| Compound | Space group | Method | Highest phonon frequency at q = 0 for the cell used in the calculation [cm⁻¹] |
|---|---|---|---|
| Cs5AuSOSe | #99 | GGA-PBEsol | 564.0 |